Simulation summary

Ruddlesden-Popper Sr4Ti3O10 in which potassium occupies 2 of the Sr sites and tantalum occupies 2 of the Ti sites in each 2-formula-unit cell (lowest arrangement found, stress-free, space group C2, the ideal Ruddlesden-Popper cell's axes a ≤ b, single domain at 0 K and fixed strain) was studied in DFT-LDA (remark: the same calculation in r2SCAN+rVV10 missed its lab check; the Ruddlesden-Popper cell can't hold tilts that may lower it; the cell is polar, so this may be a frozen ferroelectric's response), where its isotropic average of the static dielectric tensor equals 79.5, its εs along a equals 109, its εb(0) equals 110 and its static permittivity εc equals 19.4.
interstitial O in amorphous In-Ga-Zn oxide (In:Ga:Zn = 1:2:1) (at a site where it rests at charge 0 as a peroxide ion, with O bonded to In at 2.11 Å, In at 2.21 Å, and O bonded to Zn at 2.03 Å, Zn at 2.21 Å, In at 2.25 Å) was studied in HISS (remark: a learned potential made the glass; not checked against measurements, and a related check on crystals missed; one site in one model), where its (0/-2) thermodynamic transition level below the conduction band edge equals 1.12 eV and its (0/-2) thermodynamic transition level above the valence band edge equals 2.62 eV.
Within r²SCAN+rVV10, a surface Cu atom (bonded to 9 Cu, and to Cl and Ta of the adsorbate; 0.1 Å above the adsorbate-free surface's top heavy atom; one of 3 alike) beside the adsorbed product of the step TaCl5 → TaCl4* + Cl* on bare Cu(111) surface (coverage 1.14 per nm²) (remark: the product may have lower forms) is found to have a lower end of the Cu–Cu bond-length range of 2.50 Å, a d_max(Cu–Cu) of 2.58 Å, a surface–adsorbate Cu–Cl bond length of 2.47 Å and a surface–adsorbate Cu–Ta bond length of 3.05 Å.
Ta at the Σ9 (114)[1-10] symmetric tilt boundary in face-centred cubic Ir (substituting for Ir, 3.19 solute atoms per nm²) was studied in LAK + Landauer transport (remark: the same calculation in r2SCAN missed its lab check on pure metals' clean boundaries; a lower structure may exist; may not be converged), where its ΔRA relative to the clean boundary equals 0.173 fΩ m², its resistance-area product equals 0.743 fΩ m², its R̄ equals 60.0 % and its ballistic Landauer conductance per unit area equals 0.8081 ×10¹⁵ S/m².
The (S(Si)–Pt(Si)) defect complex in silicon-I (charge -1, spin 1/2, about Cs symmetry, nucleus: Si with 4 Si at 2.36 to 2.39 Å, 4.03 Å from the atom with the most spin, mean of 2 alike) was studied in PBEsol on HSE06 geometries (remark: this charge is never the stable one; rough, as it's sensitive to the k-mesh; the isotropic part lacks core polarization), where its ²⁹Si isotropic hf coupling (Axx + Ayy + Azz)/3 equals -4.30 MHz and its ²⁹Si dipolar hyperfine coupling T (A∥ = a_iso + 2T) equals -2.10 MHz.
The Ti-Cl pair (Ti on Ru's site and Cl off-centre on a vacant Ru site) in Ru [P63/mmc] (96-site supercell, 2.30 Å apart, on lattice sites 2.65 Å apart, sharing 2 host neighbours, Cl beside 2 Ru) was studied in RPBE on rescaled r²SCAN geometries (remark: the same calculation in r2SCAN missed its lab check on indium's pairs in Cu and Ag; may include binding to the vacancy beside Cl), where its Eb (positive if bound) equals 0.340 eV.
ZnO:Ge (P6₃mc) with [Ge] = 8.8×10²⁰ cm⁻³ (2.08% of Zn sites) (periodic array of neutral dopants, at the undoped r2SCAN lattice, site symmetry 3m, no spin-orbit coupling) was studied in LAK on r²SCAN geometries (remark: the same calculation in HSE06 missed its lab check), where its electron conductivity effective mass equals 0.524 m_e and its ωp (unscreened) equals 2.16 eV.
the surface step Al(CH3)2Cl(ads) → Al(CH3)Cl(ads) + CH3(ads) on Al/Sc-terminated Al3Sc(111) with a preadsorbed acac coverage of 2.5 nm⁻² (2.03 nm² cell, acac: acetylacetonate) was studied in harmonic transition-state theory on rev-vdW-DF2 (remark: this method missed its lab check on clean surfaces' barriers; the barrier may be too high, as the path starts above the reactants' lowest state; may be too fast, as any rise to the separated fragments isn't counted), where its decadic logarithm of the forward rate coefficient in s⁻¹ at 200 °C equals 0.6, its decadic logarithm of the forward rate coefficient in s⁻¹ at 300 °C equals 2.7, its decadic logarithm of the forward rate coefficient in s⁻¹ at 400 °C equals 4.1 and its common logarithm of the reaction probability per surface collision from the gas phase at 300 °C, layer blocking not included equals -4.1.
Within r²SCAN+rVV10, the reaction O-H* + Ti(OiPr)4 → O-Ti(OiPr)3* + iPrOH (first ligand exchange) on hydroxylated wurtzite ZnO(10-10), with 3.0 terminal OH, 3.0 bridging OH and 3.0 H2O per nm² (1.34 nm² cell) (remark: not checked against measurements) is found to have a precursor-state adsorption energy before reaction (negative = bound) of -1.65 eV, an energy of reaction between isolated reactants and isolated products of -0.06 eV, an energy of the separated products relative to the separated reactants, at the best site found of -0.91 eV, an energy of the adsorbed products relative to the separated reactants, before desorption of -1.41 eV and a desorption energy of the gaseous product of 1.36 eV.
Within rev-vdW-DF2, HCl adsorbed on O-precovered (11.8 nm⁻²) Si-terminated Mo3Si(110) (1.35 nm² cell) (remark: the surface itself rearranges; an adsorbed state may be short-lived; the layer has a lower arrangement that the search missed) is found to have a q_ads (Bader) of 0.06 e, a work-function difference between the surface with and without the adsorbate of -0.05 eV and a largest harmonic frequency of the adsorbed species of 2127 cm⁻¹.
S substituting for Cu at the coincidence interface of Al-terminated θ-CuAl2(001) with TiN(001) (one solute atom per 0.72 nm², matched at 1:4 surface cells, rotated by 0°, TiN strained by 0.3% and 0.3%) was studied in GGA-PBEsol (remark: not checked against measurements; an idealized interface, with no sites tried inside the TiN; the solute relaxes over 1 Å off that site), where its segregation energy from its most stable form, off the lattice sites beside an empty Cu site, in bulk CuAl2 (negative if bound) (most stable site) equals -0.68 eV.
the gas-phase abstraction Rh(EtCp)(cod) + CH3 → Rh(cyclo[C(CHCH3)CHCHCHCH])(cod) + CH4 (cod: 1,5-cyclooctadiene) was studied in ωB97X-D3(BJ), where its 298 K reaction entropy at 1 bar equals 3.8 J/(mol K) and its change in zero-point energy on reaction equals 1.5 kJ/mol.
Within HSE06 on r²SCAN+rVV10 geometries, polar orthorhombic (Pca21) HfO2 with Y on 12.5% of the cation sites and compensating vacancies on 3.12% of the O sites (clamped to the polar phase's (111) plane at +2% biaxial strain, in its own lowest orientation, one quasi-random Hf28Y4O62 cell) (remark: not checked against measurements) is found to have a calculated bandgap (counting any defect levels) of 5.4 eV.
A Si atom (bonded to 3 O at 1.63 to 1.65 Å and 1 Si at 2.43 Å; 1.4 Å from the defect's centre; 4.5 Å into the amorphous SiO2 from the interface) at an O vacancy (charge 0; 5.2 Å into the amorphous SiO2 from the interface) in a stack of SiO2 film on Si3N4 was studied in r²SCAN ΔSCF on HSE06 geometries (remark: atoms' shifts narrowly missed their lab check; one small model of the interface; the frozen core made Si's shifts 12% too large in test molecules), where its XPS binding-energy shift of Si 2p from the same atom's defect-free value equals -0.66 eV.
a single H atom on free-standing monolayer 1H-MoS2 with O substituting one S in the top layer (at the transition state for passing through) was studied in HSE06-D3(BJ) on r²SCAN+rVV10 geometries, where its net spin magnetisation equals 1 μB and its calculated Γ-point energy gap Eg in a supercell with 81 sheet atoms equals 0.65 eV.
Within r²SCAN+rVV10, wurtzite GaN alloyed with Ca and Si at 16.7% and 16.7% of the cation sites, respectively ((0001) film at 0% biaxial strain, one quasi-random Ga32Ca8Si8N48 cell) is found to have a mean Born effective charge of nitrogen at right angles to the c axis of -2.68 e and a mean BEC of N along c of -2.76 e.